DFT results

Task: estimate the HISS result for the (001) Hf2 Zn3 surface (Cmcm) (t_film = 8.4 Å).
Answer: density of states within about 0.2 eV of the Fermi level 0.742 states/eV per atom

Task: estimate the MS-B86bl result for the (100) K1 P2 Rh2 surface (I4/mmm) (t_film = 5.8 Å).
Answer: density of states within about 0.2 eV of the Fermi level 0.698 states/eV per atom

Q: What does GGA-PBEsol give for Al3 Ge2 Mg3 Pt1 (P-62m)?
A: The density of states within about 0.2 eV of the Fermi level is 0.201 states/eV per atom, the shear modulus (Hill average) is 44.65 GPa, the Young's modulus (Hill average) is 114.1 GPa, the elastic constant C11 is 147.4 GPa, the elastic constant C12 is 46.84 GPa and the elastic constant C13 is 60.89 GPa.

Q: What does r2SCAN+SOC give for As1 Ba1 Sb1 (P2_1/m) (remark: doubtful)?
A: The density of states within about 0.2 eV of the Fermi level is 0.270 states/eV per atom.

Q: What does r2SCAN+rVV10 give for the (001) surface of Sc4FeTe (C2/c) (5.1 Å film)?
A: The density of states within about 0.2 eV of the Fermi level is 1.065 states/eV per atom.

Q: What does HSE give for a (001) film of Cu2Al (about 11 Å thick, with Sn for the outermost Al)?
A: The density of states within about 0.2 eV of the Fermi level is 0.259 states/eV per atom.

Q: What does WC give for MoRu6 (C2/m)?
A: The density of states within about 0.2 eV of the Fermi level is 1.083 states/eV per atom.

Task: estimate the r2SCAN+rVV10 result for the (10-10) Ca3 Ga3 Ge2 Rh1 surface (P-62m) (t_film = 17.8 Å).
Answer: density of states within about 0.2 eV of the Fermi level 0.581 states/eV per atom

Q: What does WC give for the (001) surface of WPt3Ni (C2/c) (8.8 Å film)?
A: The density of states within about 0.2 eV of the Fermi level is 0.908 states/eV per atom.

Task: estimate the r2SCAN+rVV10 result for the (111) Pd1 Zn3 surface (Pm-3m) (t_film = 6.6 Å) (remark: doubtful).
Answer: density of states within about 0.2 eV of the Fermi level 0.413 states/eV per atom

Q: What does r²SCAN give for the (100) Ba1 P4 Pd2 surface (I4/mmm) (t_film = 6.8 Å)?
A: The density of states within about 0.2 eV of the Fermi level is 0.202 states/eV per atom.

Task: estimate the GGA-PBEsol result for the (11-20) Co4 Ir3 surface (R-3m) (t_film = 6.6 Å) (remark: doubtful).
Answer: density of states within about 0.2 eV of the Fermi level 1.362 states/eV per atom and spin polarisation near the Fermi level -17.55 %

Q: What does GGA-PBEsol give for the (100) surface of Nb8V2Mo (C2/m) (15.1 Å film)?
A: The density of states within about 0.2 eV of the Fermi level is 1.317 states/eV per atom.

Q: What does HSE give for the (001) C3 Mn1 Sc3 surface (Cmcm) (t_film = 7.0 Å)?
A: The density of states within about 0.2 eV of the Fermi level is 0.263 states/eV per atom.

Q: What does GGA-PBEsol give for the (10-10) surface of MgHfAs2 (R-3m) (4.4 Å film)?
A: The density of states within about 0.2 eV of the Fermi level is 0.366 states/eV per atom.

Q: What does r2SCAN+SOC give for P1 Ru1 Ti1 (P-62m)?
A: The density of states within about 0.2 eV of the Fermi level is 0.693 states/eV per atom.